DFT results

formula & symmetry & case & theory & remark & result \\
\hline
elementary step AlHCl2* + * → AlHCl* + Cl* on Co(0001) & - & - & rev-vdW-DF2 & the path may not begin at the reactant's pose & breaking Al-Cl bond distance at the TS 2.96 angstrom; abs(ν_imag) at the TS, rigid slab 22 1/cm; total net Bader charge of the adsorbed species in the TS geometry -0.02 e; ΔZPE‡ (forward) 0.00 eV \\
reaction NiCp2* → Ni(Cp)* + (Cp)* on Ni/Si-terminated NiSi(111) precovered with 1.9 (Cp) per nm² & - & surface cell area 1.54 nm² & RPBE//rev-vdW-DF2 & DFT didn't follow the whole path & E_TS − E_IS, with the adsorbed reactant as initial state 1.87 eV \\
LaAl2Ge2 & P-3m1 & relaxed using the r2SCAN functional & PBEsol + Boltzmann transport with a constant relaxation time & the same calculation in r2SCAN missed its lab check on Hall coefficients for a constant mean free path; so anisotropic that a polycrystal's value can lie far from the mean & ordinary low-field Hall coefficient R_H for B ∥ a at 295 K (negative for electrons) -3.34 ×10⁻¹⁰ m³/C; ordinary weak-field Hall coefficient at 295 K with the field along the c axis (negative for electron-like carriers) -1.61 ×10⁻¹⁰ m³/C; directionally averaged low-field Hall coefficient R_0 at T = 295 K -2.76 ×10⁻¹⁰ m³/C \\
HfO2 & Pca21 & point defect Si(Hf), charge -1, spin 1/2, about C1 symmetry, nucleus: O with 3 Hf at 2.06 to 2.12 Å, 2.79 Å from the atom with the most spin & HSE06 hybrid DFT & the electron may be partly the host's own & ¹⁷O isotropic hyperfine coupling constant -24.2 MHz; uniaxial hyperfine constant b of the oxygen-17 nucleus (A∥ = a + 2b) -3.54 MHz; ¹⁷O quadrupolar coupling constant C_Q 1.60 MHz; η_Q 0.73; local spin population from Voronoi analysis 0.041 electrons; site-projected net spin of s character (PAW sphere) 0.003 electrons \\
bilayer-stepped 4H-SiC(000-1), otherwise H-saturated & - & reaction B(CH3)3(g) → B(CH3)2* + CH3* (dissociative adsorption; B(CH3)2 goes to the C atom and CH3 to the Si atom) at an atom of a step's edge and the lower terrace's nearest (bare Si and bare C), 2.62 nm² surface cell & rev-vdW-DF2//r2SCAN+rVV10 & not checked against measurements & E(product) − E(separated reactants) -1.85 eV \\
transition state for the gas-phase protolysis reaction HfI4 + N2H4 → Hf(NH2NH)I3 + HI & - & on the singlet potential energy surface & ωB97X-D3(BJ) & - & imag. freq. (abs. value) 512 1/cm; overall charge on the first reactant's atoms by Hirshfeld (stockholder) partitioning -0.18 e \\
ZnInGaO4 & R3m & point defect Pt(In), modeled as ordered, q = +1 defects at 1E20/cm³, no phonon scattering by electrons or holes & HSE06 (partly with r2SCAN force constants) + T-matrix and Boltzmann transport & the same calculation in r2SCAN missed its lab check on dopants that give free carriers; the defect's scattering is probably a little low; the real, disordered material conducts heat much less well & average inverse relaxation time for phonon-defect scattering at 0.5 THz 0.014 ns⁻¹; average inverse relaxation time for phonon-defect scattering at 1 THz 0.19 ns⁻¹; average inverse relaxation time for phonon-defect scattering at 1.5 THz 0.94 ns⁻¹; average inverse relaxation time for phonon-defect scattering at 2 THz 2.9 ns⁻¹; average inverse relaxation time for phonon-defect scattering at 3 THz 48 ns⁻¹; average inverse relaxation time for phonon-defect scattering at 4 THz 36 ns⁻¹ \\
aqueous reaction H3PO4 + H12N4O2Si4 (SMILES O[Si]1(O)N[SiH2]N[SiH2]N[SiH2]N1) → Si(OH)2(OP(O)(OH)2)(NHSiH2NHSiH2NHSiH2NH2) & - & in pure water, 1 M undissociated molecules, continuum solvation only & ωB97M-V/C-PCM//B3LYP-D4 & checked against only a few measurements & Δ_rG(25 °C) -51.0 kJ mol⁻¹ \\
wurtzite GaN & - & point defect P(N), charge +1, spin 1/2, about C1 symmetry, nucleus: Ga with 3 N at 1.93 Å and 1 P at 2.23 Å, 2.23 Å from the atom with the most spin & r2SCAN on HSE06 geometries & - & nuclear quadrupole coupling constant (NQCC) of gallium-69 9.97 MHz; local spin population from Voronoi analysis -0.002 electrons \\
W substituted at the Ni position in non-crystalline Ni50Ta50 & - & site average & r2SCAN meta-GGA & not checked against measurements; a learned potential made the glass; only 1 site gave a value; sites were chosen for an easy hop of the host's atom & migration barrier into a neighboring Ni vacancy 2.53 eV \\
rhombohedral Sb2Te3 & R-3m & interstitial Cr, in the growth that favours it most, with chemical potentials relative to the elements of -0.82 eV for Cr & r2SCAN+rVV10 with HSE06 band edges & an unsure finite-size correction; a lower state may be missing; the defect may not keep this charge in a larger cell; not checked against measurements & energy of formation for net charge +4 with the electron chemical potential at the VBM 1.84 eV; energy of formation for net charge +3 with the electron chemical potential at the VBM 1.42 eV; energy of formation for net charge +2 with the electron chemical potential at the VBM 1.21 eV \\
gaseous Si(SiH3)(NMe2)3 & - & - & PBE0-D3(BJ) & - & Si-Si distance (centre to ligand) 2.357 Å; distance from the central Si to the ligand N atom 1.725 angstrom; intrinsic atomic orbital partial charge on the central silicon 1.18 e \\
thermal ALD of TiSi2 on Si-terminated C49-TiSi2(021) (axes a < c < b) from Ti(N(CH3)2)4, then SiH4, then H2 & - & doses: 10 Pa for 2 s then 100 Pa for 10 s then 100 Pa for 10 s, with 5 s purges & a mean-field microkinetic model on rev-vdW-DF2 (worse than guessing on published processes) & this model missed its lab check; the model has no sink for the precursor's carbon, so any that stays limits growth; no growth of TiSi2, with solid SiC favoured; that may be false, as this functional puts deposition too far uphill & net Si atom uptake per ALD cycle at 300 °C 0.00 atoms/nm²; net Ti atom uptake per ALD cycle at 300 °C 0.00 atoms/nm²; net Si atom uptake per ALD cycle at 400 °C 0.00 atoms/nm²; net Ti atom uptake per ALD cycle at 400 °C 0.00 atoms/nm² \\
MoO(OH)Br2* dissociation to MoOBr2* + OH* on β-Mo2N(001) (Mo/N termination) & - & - & harmonic transition-state theory on rev-vdW-DF2 & this method missed its lab check on barriers & decadic logarithm of the forward rate coefficient in s⁻¹ at 200 °C 2.8; decadic logarithm of the forward rate coefficient in s⁻¹ at 300 °C 4.7; decadic logarithm of the forward rate coefficient in s⁻¹ at 400 °C 6.0; log10 of the reverse rate constant in s⁻¹ at 300 °C, per site at unit coverages 11.6 \\
Al_4 on single-layer WSe2 & - & unreacted adsorbed state & HSE06+D3(BJ)//r2SCAN+rVV10 & the same calculation in r2SCAN+rVV10 missed its lab check & energy of the heaped or upright form less the flat-lying form 0.76 eV \\
CH3CNCH3 on Al/Ir-terminated IrAl(110) & - & - & RPBE//rev-vdW-DF2 & the same calculation in rev-vdW-DF2 missed its lab check & E_form (ref. CH4(g), NH3(g), H2(g)) 3.44 eV \\
gaseous GaMe2(NC4H8)⁺ & - & doublet, cation of: dimethyl(pyrrolidino)gallium & ωB97X-D3(BJ) & - & zero-point vibrational energy 5.196 eV \\
fluorinated α-Al2O3 (0001) surface with an F coverage of 10.2 nm⁻² & - & reaction Al* + 3 F* + 3 HNMe2(g) → Al vacancy + Al(NMe2)3(g) + 3 HF(g) at a top Al atom (originally bonded to 3 F and 3 O), rebuilt surface, 1.37 nm² simulation cell & ωB97M-V//r2SCAN+rVV10 & r2SCAN+rVV10 missed its lab check on which materials etch; the starting site has a lower form; the surface has many rebuilt forms, and lower ones may exist & net reaction energy per atom removed 7.66 eV \\
clean (110) facet of Mo & - & reaction MoOCl4 → MoOCl3* + Cl* at a full inhibitor layer of butylphosphonic acid (bound by BuPO3H2 → PC4H10O3* + ½ H2; 5.9 per nm²), less one molecule per cell,, 1.54 nm² supercell, gas pressure 10 Pa & transition-state theory on rev-vdW-DF2//r2SCAN+rVV10 & not checked against measurements; a product has no bond to the surface, and might desorb; each molecule is taken to wait as the bound ion; from a constrained structure, not a true saddle; the adsorbed precursor is ionized, so this holds only at about one per cell; the inhibitors move aside, over an unknown barrier; the product can fall back, so it assumes a further step that takes 1 s; the reference layer relaxed to a lower form; the top may be a constrained point on the way into the layer; with estimated vibrations & log10 of the net rate per site in s⁻¹ at 250 °C, ignoring competing reactions -6.0; log10 of the net rate per site in s⁻¹ at 400 °C, ignoring competing reactions -4.5; log10 of the net rate per site in s⁻¹ at 550 °C, ignoring competing reactions -4.1 \\
SiH4 on anatase TiO2(101) with a fluorinated surface of 5.2 terminal F and 5.2 bridging F per nm² & - & adsorbed without dissociation, 0.86/nm² & rev-vdW-DF2//r2SCAN+rVV10 & not checked against measurements & energy of adsorption, negative when adsorption is favorable -0.15 eV \\
CaRhIn & Pnma & r2SCAN structure, axes b < a < c & r2SCAN + Boltzmann transport with a constant relaxation time & this method missed its lab check on Hall coefficients for a constant mean free path; a component's sign depends on the scattering that is assumed & ordinary low-field Hall coefficient R_H for B ∥ a at 295 K (negative for electrons) 0.044 ×10⁻¹⁰ m³/C; low-field Hall coefficient R_0 for H ∥ b at T = 295 K -3.84 ×10⁻¹⁰ m³/C; ordinary weak-field Hall coefficient at 295 K with the field along the c axis (negative for electron-like carriers) 0.302 ×10⁻¹⁰ m³/C; directionally averaged low-field Hall coefficient R_0 at T = 295 K -1.17 ×10⁻¹⁰ m³/C \\
a free-standing (-111) film of 6 cation layers cut from monoclinic (P21/c) HfO2 & - & bare, doped with 1 Al for Hf and 1 F for O per 44 Å² cell, dopants in the middle layers & r2SCAN+rVV10 & not checked against measurements & average ECN of Al 5.9; average nearest-neighbor bond length of Al 1.946 angstrom; average net Bader charge per Al atom 2.53 e; mean number of cations bound to F 3; average nearest-neighbor bond length of F 2.130 angstrom; average net Bader charge per F atom -0.84 e \\
MgAl2O4 spinel & Fd-3m & Ge on Mg's site & DD-RSH-CAM & - & distance between Ge and its nearest neighbor O in the +2 charge state 1.76 angstrom; off-center displacement of Ge (charge state +2) 0.00 angstrom; distance between Ge and its nearest neighbor O in the 0 charge state 2.06 angstrom; off-center displacement of Ge (charge state 0) 0.01 angstrom \\
Ti(CH3)(NH3)Cl3 on N/Ti-terminated TiN(100) & - & - & rev-vdW-DF2 & - & longest Ti–Cl bond in the adsorbed species 2.48 angstrom; intra-adsorbate Ti–N bond length 2.31 angstrom \\